First-principles data

DFT-r2SCAN gives Ru substituting for Ir at the Σ3 (112)[1-10] symmetric tilt grain boundary in CsCl-type IrAl (substituting on the most open Ir site, one solute atom per 0.88 nm²) (remark: not checked against measurements) an E_seg vs. substitutional solute in bulk IrAl (E_seg < 0: segregation favored) of 0.41 eV.